compound  system  method  remark  result
(101) face of alpha-cristobalite SiO2 carrying 4.9 hydroxyls per square nanometre as single silanols  C atom (in C5H5Ru; bonded to H, 2 C and Ru; one of 5 alike) of the adsorbed product of the step O-H* + RuCp2 → O-Ru(C5H5)* + CpH, coverage 0.61 per nm²  r²SCAN ΔSCF on r²SCAN+rVV10 geometries  its lab check passed, but had no case like this; the product may have lower forms  carbon 1s ionisation energy referred to the adsorbate-free surface's vacuum level after calibration against a single measured line 290.62 eV
Ru(0001)-(2×2) with 0.25 ML of O in hcp sites  C atom (bonded to H, 2 C and Mg, and to Ru of the surface) of intact adsorbed MgCp2, coverage 0.99 per nm²  r²SCAN ΔSCF on r²SCAN+rVV10 geometries  its lab check passed, but had no case like this; partly dissociated, with a bond stretched by over 18%  binding energy of the C 1s photoemission line (zero at the Fermi level, calibrated using one measured line) 283.88 eV